crystal, case, theory, remark, result
bare (111)-oriented copper surface, "ordered monolayer of the amine C8H19N (R-NH2 → RNH2*, R = octyl), 5.21 × 10¹⁴ molecules/cm², 2 per cell", BEEF-vdW on rev-vdW-DF2 geometries, not checked against measurements; not every molecule is bonded to the surface, energy change per molecule on reaction of the gas with the uncoated surface (negative if energy is released) -0.83 eV
bare α-Al2O3(0001) slab, "ordered monolayer of the phosphonic acid C6H7O3P (R-PO(OH)2 → RPO3H* + H*, R = phenyl, H* on a surface anion), 2.56 × 10¹⁴ molecules/cm², 1 per cell", rev-vdW-DF2, "not checked against measurements; protons moved, so the layer isn't quite the equation's product; includes a rearrangement of the surface", energy change per molecule on reaction of the gas with the uncoated surface (negative if energy is released) -4.62 eV; area-normalised energy of reaction between the uncoated substrate and the vapour (negative when exothermic) -11.8 eV/nm²
bare (101)-oriented anatase TiO2 substrate, "ordered monolayer of the sulfonic acid C6H6O3S (R-SO3H → RSO3* + H*, R = phenyl, H* on a surface anion), 2.58 × 10¹⁴ molecules/cm², 1 per cell", r²SCAN+rVV10 on rev-vdW-DF2 geometries, not checked against measurements, energy change per molecule on reaction of the gas with the uncoated surface (negative if energy is released) -2.25 eV
bare (110)-oriented tungsten surface, "ordered monolayer of the thiol C2H6S (R-SH → RS* + ½ H2, R = ethyl), 4.72 × 10¹⁴ molecules/cm², 1 per cell", BEEF-vdW on rev-vdW-DF2 geometries, not checked against measurements, energy change per molecule on reaction of the gas with the uncoated surface (negative if energy is released) -2.15 eV; substrate work function before coating 5.07 eV
clean monoclinic HfO2(-111), "ordered monolayer of the sulfonic acid C10H5F17O3S (R-SO3H → RSO3* + H*, R = 1H,1H,2H,2H-perfluorodecyl, H* on a surface anion), 2.29 × 10¹⁴ molecules/cm², 1 per cell", optB88-vdW on rev-vdW-DF2 geometries, not checked against measurements, energy change per molecule on reaction of the gas with the uncoated surface (negative if energy is released) -4.27 eV
bare (110)-oriented molybdenum surface, "ordered monolayer of the sulfonic acid C4H10O3S (R-SO3H → RSO3* + ½ H2, R = butyl), 3.58 × 10¹⁴ molecules/cm², 1 per cell", r²SCAN+rVV10 on rev-vdW-DF2 geometries, not checked against measurements, energy change per molecule on reaction of the gas with the uncoated surface (negative if energy is released) -2.96 eV; substrate work function before coating 4.76 eV
bare (0001)-oriented cobalt surface, "ordered monolayer of the carboxylic acid C7H6O2 (R-COOH → RCOO* + ½ H2, R = phenyl), 4.76 × 10¹⁴ molecules/cm², 2 per cell", BEEF-vdW on rev-vdW-DF2 geometries, not checked against measurements, energy change per molecule on reaction of the gas with the uncoated surface (negative if energy is released) -1.06 eV; substrate work function before coating 5.14 eV
bare (0001)-oriented ruthenium surface, "ordered monolayer of the phosphonic acid C12H27O3P (R-PO(OH)2 → RPO3* + H2, R = dodecyl), 3.97 × 10¹⁴ molecules/cm², 1 per cell", BEEF-vdW on rev-vdW-DF2 geometries, not checked against measurements, energy change per molecule on reaction of the gas with the uncoated surface (negative if energy is released) -2.22 eV; substrate work function before coating 5.23 eV